Calculated properties

compound, symmetry, case, theory, remark, "change in the relaxed work of separation per Mg atom (its segregation energy from the crystal to the new surface, negative if it embrittles) [eV]", relative change in the relaxed work of separation (from the pure crystal's) [%]
Cu, Fm-3m, "decohesion at a (100) layer of magnesium atoms substituting for copper, Mg areal density 3.92 nm⁻², i.e. 1 per 4 in-plane primitive cells, uncharged cell, interlayer spacing 1.79 Å at the cut", RPBE on rescaled r2SCAN geometries, the same calculation in r2SCAN missed its lab check, -0.43, -10.3